r2SCAN+rVV10 predicts that B2H6 adsorbed on amorphous Si2N2O with surface coverages of 1.7 nm⁻² for NH2, 3.4 nm⁻² for OH and 3.4 nm⁻² for NH (supercell area of 1.18 nm²) (remark: one patch of a glass that a learned potential made; the slab has a lower form) has a change in the cell's dipole moment on adsorption (positive if its positive end points outward) of -0.04 e Å, a zero-point correction to the adsorption energy of 0.04 eV and a harmonic entropy of adsorption (250 °C, 1 bar) of -123 J/(mol K).

HSE06 ΔSCF on r2SCAN+rVV10 geometries predicts that a C atom (bonded to H, C and N; 1.1 Å below the adsorbate-free surface's top heavy atom) of intact adsorbed imidazole on amorphous HfO2 with 6.7 OH per nm² (coverage 0.84 per nm²) (remark: not checked against measurements; one small patch, and a learned potential made the glass) has a core-level C 1s binding-energy shift (relative to C bonded to H, C and N in gaseous imidazole, 1.37 and 1.37 Å from its heavy neighbours) of -0.66 eV.

transition-state theory on rev-vdW-DF2//r2SCAN+rVV10 predicts that the reaction [C2H3O2]* + HfCp2Cl2 → Cl* + [C2H3O2]Hf(C5H5)2Cl (HfCp2Cl2 = dichlorobis(cyclopentadienyl)hafnium) at a full inhibitor layer of acetic acid (bound by AcOH + OH* → C2H3O2* + H2O; 3.4 per nm²) on non-crystalline SiO2 with 4.1 surface OH groups per square nanometer (1.45 nm² periodic slab, gas held at 10 Pa) (remark: not checked against measurements; a spectator ligand has slipped on or left its metal; from a constrained structure, not a true saddle; one patch of a glass that a learned potential made; the slab has a lower form; with estimated vibrations) has a Arrhenius activation energy of the reaction from the adsorbed state (250 °C) of 2.19 eV, a log10 of the rate constant of the reaction from the adsorbed state in s⁻¹ (250 °C) of -10.6, a log10 of the reverse rate constant in s⁻¹ (250 °C) of 1.1 and a log10 of the reaction probability per collision (250 °C) of -21.2.

RPBE on r2SCAN+rVV10 geometries gives isolated niobium atom on a free-standing hexagonal BN monolayer with a quadruple vacancy, formed by removing one N atom and the three atoms bonded to it (remark: the same calculation in r2SCAN+rVV10 missed its lab check) a binding energy (at its deepest site, against the free atom, positive if bound) of 10.81 eV and an energy relative to an adatom on the pristine sheet (at its deepest site) of -10.34 eV.

GGA-PBEsol gives titanium-doped HfO2 in the polar Pca2_1 phase, Ti on 25% of cation sites (zero external stress, random alloy modelled by one Hf24Ti8O64 SQS) (remark: not checked against measurements) a lattice constant a of 5.188 Å, a lattice constant b of 4.938 Å and a lattice constant c of 4.983 Å.

r²SCAN gives a free-standing 1.12 nm thick (10-10) film of MoP (space group P-6m2) (8 atomic layers, unlike faces with the top one P-terminated, with 9.7 H atoms/nm² adsorbed in an ordered layer on the top face, 300 K, current along [1-210]) (remark: not checked against measurements) a ballistic conductance per width (Fermi level shifted by -0.2 eV) of 7.85 G₀/nm, a ballistic conductance per width (Fermi level shifted by -0.1 eV) of 7.66 G₀/nm, a ballistic conductance per width (Fermi level shifted by +0.1 eV) of 7.21 G₀/nm and a ballistic conductance per width (Fermi level shifted by +0.2 eV) of 7.50 G₀/nm.

HSE06 on r2SCAN geometries predicts that an O atom (of a hydroxyl; neighbours Ga at 1.94 Å (which has 5 O), Ga at 2.01 Å (5 O); H at 0.983 Å; 0.98 Å from the defect) at interstitial H (charge +1; as a hydroxyl; nearest metals Ga at 2.4 Å, Ga at 2.5 Å, Zn at 2.8 Å, Zn at 2.9 Å and Zn at 3.3 Å) in a-GaZnO (Ga:Zn = 2:1) (remark: such values missed their lab check; a learned potential made the glass; includes a lasting rearrangement of the glass; the sign means little, as η is near 1) has a quadrupole coupling C_Q of ¹⁷O of 5.98 MHz and a field-gradient asymmetry η of 0.86.

rev-vdW-DF2//r2SCAN+rVV10 predicts that initially bare Ir(111), after adsorbing 7.9 Cl per nm² (0.76 nm² cell) (remark: r2SCAN+rVV10 missed its lab check on level shifts) has a work function of 5.97 eV and a change in work function from the unmodified surface of 0.21 eV.

harmonic transition-state theory on r2SCAN+rVV10//rev-vdW-DF2 predicts that CH3CH(C)NCHCNC(a) → CH3CH(C)NCHC(a) + CN(a) on the nickel (111) surface (remark: the same calculation in rev-vdW-DF2 missed its lab check on barriers) has a log10 of the forward rate constant in s⁻¹ (200 °C) of 7.3, a log10 of the forward rate constant in s⁻¹ (300 °C) of 8.4, a log10 of the forward rate constant in s⁻¹ (400 °C) of 9.1 and a log10 of the backward rate constant in s⁻¹ (300 °C, per site at unit coverages) of 4.2.

LAK on r2SCAN geometries gives an O atom (bonded to 2 Ga and 1 Zn; 3.94 Å from the defect) at an O vacancy (charge +2; the missing O was bonded to 1 In, 1 Ga and 1 Zn; nearest metals Zn at 1.9 Å, In at 2.2 Å, Ga at 2.5 Å, Ga at 3.2 Å and Ga at 3.3 Å) in low-density a-InGaZnO4 model with ρ = 4.75 g·cm⁻³ (remark: such values missed their lab check; a learned potential made the glass) a quadrupole coupling C_Q of ¹⁷O of 3.81 MHz.

ωB97X-D3(BJ) gives gaseous W(tBu)Cl5⁺ (doublet, rearranged, cation of: (tert-butyl)pentachlorotungsten) a Hirshfeld charge on the W atom of 0.55 e, a least positive Hirshfeld charge on one Cl atom of -0.01 e, a most positive Hirshfeld charge on one Cl atom of 0.07 e, a Hirshfeld spin population on the W atom of 0.74, a lowest Hirshfeld spin population on one Cl atom of 0.01 and a highest Hirshfeld spin population on one Cl atom of 0.10.

RPBE//rev-vdW-DF2 gives *SiHCl → *SiH + *Cl over Mo(321) (remark: not checked against measurements) a reaction energy (each species adsorbed separately) of -1.12 eV.

RPBE ΔSCF on r2SCAN+rVV10 geometries gives a surface Ti atom (bonded to 8 Si, and to 5 C of the adsorbate; 0.5 Å above the adsorbate-free surface's top heavy atom) beside intact adsorbed CoCp2 on clean C54-TiSi2(001) (coverage 0.64 × 10¹⁴ cm⁻²) (remark: its lab check passed, but had no case like this; the thin slab distorts; the surface is metastable, as it has a lower form; partly dissociated, with a bond stretched by over 18%) a core-level Ti 2p3/2 binding-energy shift (relative to the substrate's own line) of 0.99 eV.

r²SCAN gives V_O plus 2 N replacing 2 neighboring O, near the a-HfO2/a-In2O3 heterointerface (2.4 Å deep in a-In2O3, measured from interface 1) (remark: one site in one model; the glass itself may hold the carrier; a nearby site is lower; a lower state of another sort isn't counted; the same calculation in HSE06 missed its lab check) a transition level above valence band of amorphous In2O3 (+4/+3) of 0.03 eV and a transition level above valence band of amorphous In2O3 (+3/+2) of 0.63 eV.

r²SCAN predicts that C segregated to the coincidence interface between Ru(0001) and Ta-terminated TaN(0001) in the WC structure (solute coverage 1 atom per 1.01 nm², 16:13 coincidence cell, 13.9° rotation, TaN strained 2.2% and 2.2%) (remark: not checked against measurements; an idealized interface, with no sites tried inside the TaN) has a segregation energy from an interstitial site in bulk Ru (negative if bound) (most stable site) of -2.35 eV.

r2SCAN+rVV10 gives SiMe3Cl adsorbed on fluorinated β-Ga2O3(010), with 2.9 terminal F and 8.7 bridging F per nm² (undissociated, 0.73 molecules/nm²) (remark: the surface is metastable, as it has a lower form; at best metastable, as a reacted form is lower in r2SCAN+rVV10) a deformation energy of the surface of 0.38 eV, a deformation energy of the adsorbate of 0.10 eV, an interaction energy of the deformed adsorbate and surface of -1.54 eV and a nonlocal dispersion term of the adsorption energy of -0.39 eV.

r2SCAN+rVV10 gives the reaction Si-N + HCl → Si-Cl + H-N of one molecule with one Si-N bond in amorphous hydrogenated silicon carbonitride (a-SiCN:H) containing 39 at.% hydrogen (Si36N22C28H54 model) (at one 1.77 Å bond picked as typical, with the attacked Si bonded to 3 N and 1 C, and the leaving N to 3 Si at angles of 118° and 122° to the bond, in the product) (remark: the glass is a bond-switching model) a Bader charge of the attacked Si of 2.98 e, a Bader charge of the leaving N of -2.03 e, a Bader charge of the molecule's Cl of -0.79 e and a Bader charge of the transferred H of 0.48 e.

r2SCAN+rVV10 gives Ge:Hf0.5Zr0.5O2, tetragonal P42/nmc, 6.25% cation-site substitution with 3.12% O-site vacancies that are not charge-compensated (zero external stress, random alloy modelled by one Hf15Zr15Ge2O62 SQS) (remark: this method missed its lab check) an energy relative to the polar Pca21 phase of 6.4 meV per formula unit.

RPBE//rev-vdW-DF2 gives the reaction RhCp(CO)2* → Rh(cyclo[CCHCHCHCH])(CO)2* + H* on Rh(211) (remark: a bond is so stretched that an adsorbate may be little more than its pieces; the barrier may be too low, as DFT didn't follow the whole path; it probably has a faster way to split) an activation barrier from the adsorbed reactant of 0.59 eV.

r2SCAN molecular dynamics predicts that the recoil ejection of SiH from the surface of surface formed when 5.1 H atoms per nm² are added to clean Si(100) with p(2×2) dimer buckling (outward momentum normal to the surface imparted to the entire SiH moiety, attached via 3 Si–Si bonds with its Si lying 1.39 Å beneath the topmost atom, 1.18 nm² simulation cell, 0 K) (remark: this method missed its lab check on differences between elements' cohesive energies) has a threshold recoil energy of 9.52 eV and a ratio of the threshold recoil energy to the frozen-atom removal energy of 1.37.

ωB97X-D3(BJ) gives gaseous Cd(OH)2⁻ (doublet, anion of: dihydroxocadmium) a Cd-O distance (center to ligand) of 2.122 Å and a O-Cd-O angle of 124 degrees.

rev-vdW-DF2 gives *CH3C(CH)OH → *CH2C(CH)OH + *H over Ru(10-15) a C-H distance in the transition state (breaking bond) of 1.44 Å, a magnitude of the transition state's imaginary frequency (rigid slab) of 789 cm-1, a net Bader charge on the adsorbate in the transition state of -0.66 e and a zero-point correction to the forward barrier of -0.22 eV.

DFT-LDA gives t-ZrO2:Sc (P42/nmc) with 6.25% Sc on the cation sublattice and 1.56% charge-compensating V_O on the O sublattice (film constrained in plane to the (111) net of the polar phase, biaxially strained by +2%, own lowest-energy orientation, alloy modeled by one Zr30Sc2O63 SQS) (remark: not checked against measurements; the tetragonal cell is distorted, and is tetragonal only on average) a shortest edge of the pseudocubic cell of 5.059 Å, a middle edge of the pseudocubic cell of 5.077 Å and a longest edge of the pseudocubic cell of 5.159 Å.

harmonic transition-state theory on r2SCAN+rVV10//rev-vdW-DF2 predicts that dissociation of adsorbed CH2CHCCH into adsorbed CH2CHCC and an adsorbed H atom on Si-terminated PtSi(011) (axes b < a < c) (remark: the same calculation in rev-vdW-DF2 missed its lab check on barriers) has a log10 of the forward rate constant in s⁻¹ (200 °C) of -7.6, a log10 of the forward rate constant in s⁻¹ (300 °C) of -4.0, a log10 of the forward rate constant in s⁻¹ (400 °C) of -1.4 and a log10 of the reaction probability per collision from the gas (300 °C) of 0.0.